DFT results

formula  symmetry  case  method  remark  result
CaMg2Rh  Pnma  (010) surface, 11.7 Å film  HISS  doubtful  electronic density of states near the Fermi level (within about 0.2 eV) 0.420 states/eV per atom
CaBSi  P-6m2  -  WC  -  electronic density of states near the Fermi level (within about 0.2 eV) 0.341 states/eV per atom; average Fermi velocity 6.023 10⁵ m/s
(11$\bar{2}$0)-oriented rhombohedral NiAgCu$_4$Al$_2$ surface  R3m, rhombohedral  d$_{slab}$ = 4.1 Å  SG4  doubtful  electronic density of states near the Fermi level (within about 0.2 eV) 0.383 states/eV per atom
(10$\bar{1}$0)-oriented rhombohedral Y$_4$Ag$_2$ZnAl surface  R$\bar{3}$m, rhombohedral  d$_{slab}$ = 7.3 Å  r2SCAN+SOC  -  electronic density of states near the Fermi level (within about 0.2 eV) 0.906 states/eV per atom
orthorhombic RuCrP$_2$  Pmc2$_1$, orthorhombic  -  vdW-DF3-opt1  -  electronic density of states near the Fermi level (within about 0.2 eV) 0.778 states/eV per atom
monoclinic Hf$_2$Se$_3$  P2$_1$/m, monoclinic  -  r²SCAN  -  electronic density of states near the Fermi level (within about 0.2 eV) 0.207 states/eV per atom
(11$\bar{2}$0)-oriented hexagonal V$_4$InC$_2$As surface  P$\bar{6}$m2, hexagonal  d$_{slab}$ = 6.0 Å  GGA-PBEsol  -  electronic density of states near the Fermi level (within about 0.2 eV) 0.935 states/eV per atom
tetragonal Ag$_4$Al$_3$  I4/mmm, tetragonal  -  r²SCAN  doubtful  electronic density of states near the Fermi level (within about 0.2 eV) 0.246 states/eV per atom
(110)-oriented tetragonal HfZrBi surface  I4mm, tetragonal  d$_{slab}$ = 7.9 Å  HISS  -  electronic density of states near the Fermi level (within about 0.2 eV) 0.782 states/eV per atom
(010)-oriented monoclinic CaMg$_5$Sn$_6$ surface  C2/m, monoclinic  d$_{slab}$ = 21.5 Å  rev-vdW-DF2  -  electronic density of states near the Fermi level (within about 0.2 eV) 0.456 states/eV per atom
(010)-oriented orthorhombic Mg$_3$In$_2$Ga surface  Cmmm, orthorhombic  d$_{slab}$ = 13.6 Å  GGA-PBEsol  doubtful  electronic density of states near the Fermi level (within about 0.2 eV) 0.420 states/eV per atom
tetragonal Pt$_4$PdZn$_5$  P4/mmm, tetragonal  -  MVS  -  electronic density of states near the Fermi level (within about 0.2 eV) 0.213 states/eV per atom
monoclinic MgSc$_2$Br$_6$  C2/m, monoclinic  -  r2SCAN+D3(BJ)  -  electronic density of states near the Fermi level (within about 0.2 eV) 0.637 states/eV per atom
(100)-oriented tetragonal CaLa$_2$Pd$_2$ surface  P4/mbm, tetragonal  d$_{slab}$ = 11.9 Å  HSE  -  electronic density of states near the Fermi level (within about 0.2 eV) 0.797 states/eV per atom
tetragonal WNi$_2$Cu  P4/mmm, tetragonal  -  DFT-LDA  -  electronic density of states near the Fermi level (within about 0.2 eV) 0.506 states/eV per atom; average Fermi velocity 4.626 10⁵ m/s; G$_{VRH}$ 105.0 GPa; aggregate Young's modulus Y (VRH) 278.1 GPa; C11 418.4 GPa; C12 165.4 GPa
YCo4Sn6  I-42m  (001) surface, 13.9 Å film  r2SCAN+rVV10  -  electronic density of states near the Fermi level (within about 0.2 eV) 0.600 states/eV per atom
ScPtAgZn  F-43m  (110) surface, 11.3 Å film  DFT-LDA  -  electronic density of states near the Fermi level (within about 0.2 eV) 0.482 states/eV per atom
(100)-oriented tetragonal PtNi$_2$Cu$_5$ surface  I4/mmm, tetragonal  d$_{slab}$ = 3.6 Å  r²SCAN  -  electronic density of states near the Fermi level (within about 0.2 eV) 0.697 states/eV per atom; degree of spin polarisation around E$_F$ -55.64 %; highest spin magnetic moment among all atomic sites 0.813 μ_B
(001)-oriented orthorhombic HfW$_2$TiO$_8$ surface  Immm, orthorhombic  d$_{slab}$ = 6.9 Å  r²SCAN  -  electronic density of states near the Fermi level (within about 0.2 eV) 0.294 states/eV per atom
(100)-oriented tetragonal HfZrMo surface  I4mm, tetragonal  d$_{slab}$ = 5.0 Å  r²SCAN  -  electronic density of states near the Fermi level (within about 0.2 eV) 1.241 states/eV per atom
IrNiO4  -  (010) film, about 12 Å thick ({110} on the underlying tetragonal axes), with C for the outermost O  r²SCAN  doubtful: the cell isn't fully relaxed  electronic density of states near the Fermi level (within about 0.2 eV) 0.443 states/eV per atom; degree of spin polarisation around E$_F$ 17.96 %; highest spin magnetic moment among all atomic sites 1.413 μ_B
La6NiSn2  Fm-3m  (111) surface, 17.6 Å film  SG4  -  electronic density of states near the Fermi level (within about 0.2 eV) 1.180 states/eV per atom
LaMoO4  C2/c  (010) surface, 17.2 Å film  GGA-PBEsol  -  electronic density of states near the Fermi level (within about 0.2 eV) 0.309 states/eV per atom; degree of spin polarisation around E$_F$ 81.68 %; highest spin magnetic moment among all atomic sites 0.814 μ_B
rhombohedral BaPtAl$_2$  R3m, rhombohedral  -  r2SCAN+rVV10  -  electronic density of states near the Fermi level (within about 0.2 eV) 0.699 states/eV per atom; average Fermi velocity 3.543 10⁵ m/s